| Compound | Space group | System | Functional | Remark | Result |
|---|---|---|---|---|---|
| CuSnAsS4 | Imma | neutral Cu-on-Sn antisite, 28-atom cell | PBE0 | doubtful: the moment doesn't fit the electron count, so bands are partly filled on this k-mesh | calculated largest E$_g$ near the Fermi energy 0.493 eV; calculated E$_{LUMO}$ − E$_{HOMO}$ 0.000 eV; net μ$_{spin}$ per cell 2.498 μ_B; maximum spin magnetic moment on a single atom 0.488 μ_B |
| MgHgTe2 | P3m1 | (11-20) surface, 6.9 Å film | SCAN | - | ionisation energy 5.58 eV |